DFT results

amorphous InGaZnO4 of low density (5.24 g/cm³), Ga atom (neighbours O at 1.81, 1.91 and 1.92 Å; nearest metal Zn at 2.75 Å; 1.82 Å from the defect) with the most spin in its sphere at an O vacancy (charge +1; the missing O was bonded to 2 Ga and 1 Zn; nearest metals Ga at 1.8 Å, Ga at 1.8 Å, Zn at 2.1 Å, Zn at 2.9 Å and Zn at 3.6 Å); r2SCAN (remark: a learned potential made the glass; the structure isn't a minimum in HSE06; this form is never the stable one in HSE06); spin-up minus spin-down s-electron count in the atomic PAW sphere: 0.129 electrons; atomic p spin population (PAW sphere): 0.123 electrons; d component of the site-projected spin magnetisation (PAW sphere): 0.003 electrons